Computed values

PBEsol predicts that the band of the bend of SiH bonded to three Si (mixed with the rock of BH2 bonded to Ge and Si; the lower in wavenumber of 2 such; one mode per cell) at the reacting site after the step BH3(g) + H* → BH2* + H2(g) (at a surface Ge atom next to Si) on Si(001)-(2×1):H surface (cell area 2.4 nm²) (remark: not checked against measurements; the product may have lower forms) has an out-of-plane IR intensity per cell of 0.1 km/mol.

PBEsol predicts that the band of the umbrella of CH3 bonded to C (6 modes per cell) at the reacting site after the step O-H* + Mo(NtBu)2(NMe2)2 → O-Mo(NtBu)2(NMe2)* + HNMe2 on α-cristobalite SiO2(101) with 4.9 single silanols per nm² (1.6 nm² cell) (remark: not checked against measurements; the product may have lower forms; rough, from few k-points) has an I_IR per cell (in-plane, x + y) of 55 km/mol.

r2SCAN+rVV10 gives the band of the skeletal bend at Hf bonded to five O (mixed with the Hf-O stretch of O bonded to C and two Hf; the lower in wavenumber of 2 such; 2 modes per cell) at the reacting site after the step O-H* + Hf(OMe)4 → O-Hf(OMe)3* + MeOH on hydroxylated m-HfO2(-111) surface (OH coverage: 2.3 nm⁻² terminal, 2.3 nm⁻² bridging) (cell area 1.3 nm²) (remark: not checked against measurements; the product may have lower forms; less sure, as it couples to atoms that were held) an out-of-plane IR intensity per cell of 16 km/mol.

r2SCAN+rVV10 gives the band of the O-H stretch of OH bonded to two Al (the higher in wavenumber of 2 such; 2 modes per cell) at the reacting site before the step O-H* + SiH2Cl2 → O-SiH2Cl* + HCl on surface-hydroxylated α-Al2O3(0001) with bridge-bonded OH at an areal density of 15.3 nm⁻² (cell area 1.4 nm²) (remark: not checked against measurements) an out-of-plane IR intensity per cell of 25 km/mol.

r2SCAN+rVV10 predicts that the band of the bend of OH bonded to Zn (mixed with the torsion of OH2 bonded to Zn; 4 modes per cell) on hydroxyl-terminated wurtzite-type ZnO(10-10) with 3.0 terminal and 3.0 bridged OH per nm² plus 3.0 coadsorbed H2O per nm² (cell area 1.3 nm²) (remark: not checked against measurements) has an out-of-plane IR intensity per cell of 13 km/mol.

r2SCAN+rVV10 predicts that the band of the Ge-O stretch of OH bonded to Ge (3 modes per cell) at the reacting site before the step O-H* + SiMe3(NMe2) → O-SiMe3* + HNMe2 on Ge(100)-(2×1) surface made up of H–Ge–Ge–OH dimers with all OH groups on one side of the row (cell area 1.3 nm²) (remark: not checked against measurements; this method's intensities are noisy on Si and Ge, and weak ones by twofold or more) has an out-of-plane IR intensity per cell of 80 km/mol.